Simulation summary

zinc-blende Sn₀.₅Ge₀.₅ | DFT-r2SCAN | compression modulus: 55 GPa
SnK₂O₃ in Pnma | r2SCAN+rVV10 | compression modulus: 55 GPa
SnIn₂ZnO₆ in R3 | r2SCAN+rVV10 | compression modulus: 183 GPa
Na2Sn3 in Fdd2 | DFT-r2SCAN | compression modulus: 24 GPa
Tb3Co2Ge3 in Cmcm | DFT-r2SCAN | compression modulus: 98 GPa
BeCu₂SiTe₄ in I-42m | r2SCAN+rVV10 | compression modulus: 62 GPa
Al₃Os in P4₂/mnm | DFT-r2SCAN | compression modulus: 134 GPa
Na2MoO4 in Fd-3m | DFT-r2SCAN | compression modulus: 60 GPa
V₂NaO₄ in Pmmn | r2SCAN+U | compression modulus: 86 GPa
LaAsTe in Pnma | r2SCAN+D4 | compression modulus: 62 GPa
Fe5Ni in Cmmm | DFT-r2SCAN | compression modulus: 185 GPa
In₅Sb₃S₃ in Pmm2 | r2SCAN+rVV10 | compression modulus: 28 GPa
Sc₄SbTe₃ in I4/mmm | DFT-r2SCAN | compression modulus: 67 GPa
Al₆RhGd₂Si₄ in R-3m | DFT-r2SCAN | compression modulus: 90 GPa
GaAuCa in Pnma | DFT-r2SCAN | compression modulus: 72 GPa
WNbB in Cmcm | DFT-PBEsol | compression modulus: 297 GPa
Cs3AuO in P63/mmc | r2SCAN+rVV10 | compression modulus: 14 GPa
anticotunnite Cs₂S | r2SCAN+U+rVV10 | compression modulus: 17 GPa; vs measured: bulk modulus 6.7 GPa
NbHf₂C in R-3m | DFT-r2SCAN | compression modulus: 156 GPa
MnSO₄ in Cmcm | r2SCAN+U | compression modulus: 68 GPa
IrMnCl₆ in Fm-3m | DFT-r2SCAN | compression modulus: 45 GPa
hexagonal InGdO₃ | DFT-r2SCAN | compression modulus: 154 GPa
MgCs₄F₆ in R-3c | r2SCAN+rVV10 | compression modulus: 30 GPa
Mo₂TaB₂ in P4/mbm | DFT-r2SCAN | compression modulus: 298 GPa